DFT results

formula & case & method & remark & result \\
\hline
In-Ga-O in the amorphous phase (In:Ga at. ratio 1:5) & O atom (bonded to 3 Ga; 2.66 Å from the defect) at an O vacancy holding one H (charge -1; as H on metal; the missing O was bonded to 1 In and 2 Ga; nearest metals Ga at 1.6 Å, Ga at 2.0 Å, In at 2.2 Å, Ga at 3.3 Å and Ga at 3.3 Å) & HSE06 on r2SCAN geometries & such values missed their lab check; a learned potential made the glass; metals trap two of the electrons, and in HSE06 such forms are almost never as stable as charge +1 & electric quadrupole coupling constant C_Q of the O-17 nucleus 4.75 MHz \\
Ti(CH2)Cl3(ads) → TiCl3(ads) + CH2(ads) on C54-TiSi2(131), Si/Ti-terminated, Miller indices referred to axes a < b < c & - & optB88-vdW//rev-vdW-DF2 & the same calculation in rev-vdW-DF2 missed its lab check & activation energy (Ea) relative to the adsorbed reactant state 0.51 eV \\